At the HSE06 on r²SCAN geometries level, a Ga atom (bonded to 4 O; 3.71 Å from the defect) at an O vacancy holding one H (charge +1; as H on metal; the missing O was bonded to 1 In and 2 Zn; nearest metals Zn at 1.8 Å, In at 2.2 Å, Zn at 2.9 Å, Ga at 3.1 Å and Ga at 3.2 Å) in amorphous InGaZnO4 of low density (5.24 g/cm³) (remark: such values missed their lab check; a learned potential made the glass) shows a ⁷¹Ga quadrupolar coupling constant C_Q of 19.2 MHz.
According to r2SCAN, a Ga atom (bonded to 4 O at 1.81 to 1.90 Å) (the lower in coupling of 2 such) in In-Ga-Zn oxide (amorphous, 1:3:2 metal atomic ratio) (defect-free quenched configuration #2) (remark: such values missed their lab check; a learned potential made the glass) has a ⁷¹Ga quadrupolar coupling constant C_Q of -10.9 MHz and a quadrupolar asymmetry parameter ηQ of 0.82.
According to HSE06 on r²SCAN geometries, a Ga atom (bonded to 5 O; to 4 O without the defect; 2.35 Å from the defect) at interstitial H (charge +1; as a hydroxyl; nearest metals Ga at 2.3 Å, Ga at 2.4 Å, Ga at 2.5 Å, Ga at 2.7 Å and Ga at 3.1 Å) in non-crystalline Ga₂O₃ (remark: such values missed their lab check; a learned potential made the glass) has a ⁷¹Ga quadrupolar coupling constant C_Q of -8.0 MHz.